DFT results

r²SCAN predicts that MgHfZnGa (Pmmm) (+0.75% biaxial strain in the (010) plane) has a density of states within about 0.2 eV of the Fermi energy of 0.317 states/eV per atom, an average Fermi velocity of 6.618 10⁵ m/s, an energy relative to the unstrained structure of 1.117 meV atom⁻¹ and a direction-averaged in-plane stress σ_ip (positive for tension) of 1.346 GPa.

HSE03 predicts that BaGeAs (P-6m2) has a calculated energy band gap of 0.00 eV.

GGA-PBEsol predicts that MgYIr2Ga2 (P-3m1) has a lowest ω_opt(Γ) (< 0 if imaginary) of 65.63 1/cm.

GGA-PBEsol predicts that BiSbV2O8 (P2) (+3% biaxial strain in the (100) plane) has an atomic volume of 16.8 Å3/atom.

BLYP gives Ag2CoSn (P6_3/mmc) a density of states within about 0.2 eV of the Fermi energy of 0.758 states/eV per atom.

r2SCAN+D3(BJ) predicts that CsMg4PAs2 (P4/mmm) (external pressure of 4.5 GPa) has an atomic volume of 23.0 Å3/atom.

HSE gives PbZn3Se2STe (Cm) (using the CdZn3Se2STe cell parameters) a lowest ω_opt(Γ) (< 0 if imaginary) of 28.49 1/cm.

HSE predicts that Ru2ZrGe (P4/mmm) has a density of states within about 0.4 eV of the Fermi energy of 0.124 states/eV per atom and a highest phonon frequency at q = 0 for the cell used in the calculation of 287.3 1/cm.

PET-MAD-S 1.6 (machine-learned potential) gives CaLaTi4Ir6 (I4/mmm) an atomic volume of 17.1 Å3/atom.

GGA-PBEsol gives AlIn3O4 (Amm2) a bulk modulus B_0 of 96 GPa.

HSE predicts that AlInGaBAs4 (Pm) (external pressure of 1.5 GPa) has a first-shell Ga bond distance (max.) of 2.515 Å and a relative volume change of -1.843 %.

DD-RSH-CAM gives Cs2SrHgCl6 (Fm-3m) a calculated energy band gap of 5.89 eV.

r²SCAN predicts that ScHfMo4 (F-43m) (external pressure of 5 GPa) has a unit-cell parameter a of 7.491 Å, a density ρ of 9.595 g/cm³, an average nearest-neighbor distance of 2.798 Å, a shortest center-to-vertex distance in the Sc coordination polyhedron of 3.105 Å, a first-shell Sc bond distance (max.) of 3.244 Å and a relative volume change of -2.517 %.

MACE-MPA-0 (machine-learned potential) gives HfPtSi (F-43m) a bulk modulus B_0 of 188 GPa.

SevenNet-0 (machine-learned potential) predicts that Co2GaBiO6 (R3) (remark: not the ground state) has an atomic volume of 11.1 Å3/atom.

r²SCAN predicts that BePbSb2 (I-42d) (-1% (100) biaxial strain) has a density of states within about 0.2 eV of the Fermi energy of 0.102 states/eV per atom, an energy relative to the unstrained structure of 1.406 meV atom⁻¹ and a direction-averaged in-plane stress σ_ip (positive for tension) of -0.771 GPa.

AM05 predicts that Ta2Nb2AsBi3 (Pmm2) has a density of states within about 0.2 eV of the Fermi energy of 0.289 states/eV per atom.

HSE predicts that brownmillerite Sr2In2O5 (-1.2% (100) biaxial strain) has a calculated energy band gap of 2.27 eV.

r²SCAN predicts that La5NaS8 (I-4) has a heat of formation of -2.44 eV/atom.

HSE predicts that Hf4CuGeC2 (P-6m2) has a calculated energy band gap of 0.00 eV.

GGA-PBEsol gives AgCr4NiS8 (F-43m) (using the AgCr4NiSe8 cell parameters) (remark: doubtful) a magnetic moment per atom of 0.65 μ_B/atom.

DFT-LDA predicts that Sr2TaNO3 (Cmcm) (remark: doubtful: it includes the strain energy of another functional's geometry) has a heat of formation of -2.91 eV/atom.

TM gives LuO3 (Cmcm) (+2% biaxial (001) strain at constant perpendicular cell length) a density of states within about 0.2 eV of the Fermi energy of 1.079 states/eV per atom.

HSE predicts that KSc2NbO6 (C2/m) (using the KY2NbO6 cell parameters) has a calculated min. direct gap of 4.715 eV.

r²SCAN gives Lu2OSeF2 (R-3m) an orientationally averaged effective hole mass (harmonic average) of 0.639 m_0.

MS2 gives Y3InO (Pm-3m) a heat of formation of -1.55 eV/atom.

SOGGA predicts that Cd3Cu (Pmm2) (using the Ag3Cu cell parameters) (remark: doubtful) has an average Fermi velocity of 13.01 10⁵ m/s.

r2SCAN+SOC gives Sn7Si5C2 (R3m) an atomic volume of 23.3 Å3/atom.

PET-MAD-S 1.6 (machine-learned potential) predicts that monoclinic Cu2GeS3 (Cc) (uniaxial [001] strain of +1.6%) (remark: without LO-TO splitting) has a highest Γ-point phonon frequency of 384 1/cm.

r²SCAN predicts that BaCuIn (P-6m2) has a heat of formation of -0.24 eV/atom.

PET-OMAD-S+D3(BJ) (machine-learned potential) predicts that In4GaAs5 (Imm2) has an arithmetic mean of the Voigt and Reuss shear moduli of 26.53 GPa, a VRH-averaged elastic modulus E of 69.41 GPa, a Hill-averaged Poisson ratio of 0.308, a hardness (Vickers, empirical estimate) of 4.005 GPa, a v_L (polycrystal) of 4.090 km s⁻¹ and a polycrystalline transverse sound velocity of 2.153 km s⁻¹.

GGA-PBEsol gives ScNaSSe (R3m) (remark: doubtful: the cell is unstable against strain in DFT) an elastic constant C11 of 87.49 GPa, an elastic constant C12 of 29.76 GPa, an elastic constant C13 of 24.21 GPa, an elastic constant C33 of 104.1 GPa and an elastic constant C44 of -8.61 GPa.